Formula; Space group; Theory; Lowest Γ-point phonon frequency excluding acoustic modes (imaginary reported as negative) [1/cm]
CaMg5La2; I4/mmm, #139; PET-OMAD-S (machine-learned potential); 35.58